Simulation summary

Crystal, Symmetry, Case, Method, Remark, Result, experiment
InNaK2As2, "Ibam, No. 72", "temperature: 300, doping: 20", r2SCAN with spin-orbit coupling, -, transport effective mass of electrons for n = 10²⁰ cm⁻³ at 300 K 0.25 m_e; power factor S²σ at optimal electron doping at 300 K for a relaxation time of 10 fs 1.6 μW/(cm K²); maximum n-type power factor along the best axis at 300 K (τ = 10 fs) 1.7 μW/(cm K²); hole m*_cond at p = 10²⁰ cm⁻³ and 300 K 1.32 m_e; p-type power factor maximised over carrier concentration at 300 K for a 10 fs scattering time 6.1 μW/(cm K²); peak thermoelectric power factor (PF) for holes along the most favourable axis at 300 K with a constant relaxation time of 10 fs 11.1 μW/(cm K²), -
InKP2, "P2_1, No. 4", -, r2SCAN+rVV10, -, bulk modulus B 33 GPa, -
Mg6Gd, "R-3m, No. 166", -, PBE, -, volume 24.5 Å^3/atom, -
TaBeLiO4, "I-4, No. 82", -, PBE, -, crystallographic density D_x 4.97 g/cc; formation energy with respect to competing phases 105 meV per atom; E_coh per atom 6.32 eV/atom, -
MnIrTe, F-43m, -, r2SCAN, -, ΔH_f -0.27 eV/atom, -
TcReBr8, "P2, No. 3", -, r2SCAN+rVV10, -, maximum on-site magnetic moment 1.92 μ_B; magnetisation μ_0M 0.00 T; energy of the lowest non-ferromagnetic order relative to the ferromagnetic state -46 meV per magnetic atom, -
Mn3Ti2Si, "P6_3/mmc, No. 194", -, r2SCAN, -, volume 13.3 Å^3/atom, -
Ir4Os2TaZr, "I4/mmm, No. 139", -, PBE, -, ΔH_f -0.51 eV/atom, -
defect pyrochlore Fe2RbF6, -, -, r2SCAN, -, magnetic moment per atom 0.02 μB/atom, -
Mn2KAsS, "Pnma, No. 62", -, r2SCAN, -, calculated smallest direct gap 1.37 eV, -
YAu2Si2, I4/mmm, (103) surface, r2SCAN, -, surface energy 0.86 J/m^2, -
SmCd3, P63/mmc, -, r2SCAN, 4f moments left out, magnetic moment per atom 0.00 μB/atom, -
FeZrSi3, "Cmmm, No. 65", -, PBE, -, volume 15.3 Å^3/atom, -
BiPtEu2, "Cmcm, No. 63", -, r2SCAN, -, maximum on-site magnetic moment 6.76 μ_B; magnetisation μ_0M 0.00 T; spin polarization ratio at the Fermi energy (absolute value) 0.0 %; energy of the lowest non-ferromagnetic order relative to the ferromagnetic state -4 meV per magnetic atom, -
CrInRb2Cl6, "Fm-3m, No. 225", -, r2SCAN+U+rVV10, -, crystallographic density D_x 3.24 g/cc; formation energy with respect to competing phases 48 meV per atom, -
Sc2Zr3Si4, P21/c, -, r2SCAN, -, ΔH_f -0.86 eV/atom, -
B19 TiNi, Pmma, -, r2SCAN, -, ΔH_f -0.38 eV/atom, "TiNi (phase not stated): formation enthalpy -67.8 kJ/mol, or -0.35135 eV/atom (298 K)"
CsIrO4, C2/c, -, r2SCAN, -, crystallographic density D_x 5.10 g/cc; formation energy with respect to competing phases 26 meV per atom, -
C4N4Te4, "C2/m, No. 12", -, r2SCAN with spin-orbit coupling, -, "VB-edge spin splitting Δ_v from r2SCAN 0.000 meV; r2SCAN-calculated Rashba SOC parameter α of the VB edge 0.00 eV Å; conduction-band-edge spin splitting calculated with r²SCAN 0.000 meV; Rashba parameter at the conduction band minimum (r2SCAN) 0.00 eV Å; ΔE_valley (VBM, r2SCAN) 0.000 meV", -
CrVP, "P-62m, No. 189", -, r2SCAN, -, magnetic moment per atom 0.09 μB/atom, -
MnZrSe3, Fddd, -, r2SCAN, -, maximum on-site magnetic moment 4.34 μ_B; magnetisation μ_0M 0.00 T; energy of the lowest non-ferromagnetic order relative to the ferromagnetic state -38 meV per magnetic atom, -
ZnLiNaCl4, "I-4, No. 82", -, r2SCANh, -, calculated smallest direct gap 6.05 eV; crystallographic density D_x 2.31 g/cc; formation energy with respect to competing phases 34 meV per atom, -
CrLiF6, "R-3, No. 148", -, r2SCAN+U, the magnetic order is undecided, magnetic moment per atom 0.12 μB/atom, -
TlRh, "P6_3/mmc, No. 194", no spin, r2SCAN, -, elastic shear modulus 20 GPa; Young's modulus of elasticity 57 GPa, -